DFT results

| Compound | Symmetry | System | Theory | Remark | ΔV_m (b axis) [Å^3] | Attempt frequency for hops along the b axis (Vineyard theory) [THz] | Magnitude of the imaginary frequency at the saddle point along b [THz] |
|---|---|---|---|---|---|---|---|
| orthorhombic Al6Re | No. 63 | rhenium self-interstitial | DFT (r2SCAN) | not checked against measurements; a lower path may exist | -1.9 | 2.0 | 2.0 |